First-principles data

crystal & space group & method & remark & energy of formation [eV/atom] & observed \\
\hline
HfAu$_{2}$Mg & P4/mmm, tetragonal & SevenNet-l3i5 (machine-learned potential) & - & -0.57 & - \\
Ti$_{5}$S$_{2}$Se$_{6}$Te$_{2}$ & P3m1, trigonal & HSE & doubtful: it includes the strain energy of another functional's geometry & -1.22 & - \\
LiCu$_{2}$BiS$_{4}$ & I-42m, tetragonal & TM & doubtful: it includes the strain energy of another functional's geometry & -0.37 & - \\
AgReO4 & I-4 & MACE-MPA-0 (machine-learned potential) & - & -1.43 & AgReO4 (I41/a): formation enthalpy = -176 kcal/mol (298 K) \\
Mo3CP2 & R32 & GGA-PBEsol & - & -0.40 & - \\
CuIn$_{4}$ & Pm-3m, cubic & SCAN & doubtful: it includes the strain energy of another functional's geometry & 0.12 & - \\
Ta$_{2}$Zr$_{2}$Ru & I4/mmm, tetragonal & GGA-PBEsol & - & -0.11 & - \\
Y$_{3}$PdGa$_{2}$ & P4/mmm, tetragonal & HSE & - & -0.79 & - \\
BaMgBO$_{3}$F & P-6, hexagonal & SevenNet-l3i5 (machine-learned potential) & - & -2.98 & - \\
In4GaAsBi4 & Imm2 & r2SCAN+D3(BJ) & doubtful: it includes the strain energy of another functional's geometry & -0.07 & - \\
Sc$_{4}$IrAu & P4/mmm, tetragonal & r²SCAN & doubtful & -0.64 & - \\
Ti$_{2}$VWN$_{2}$ & P4mm, tetragonal & TM & - & -0.55 & - \\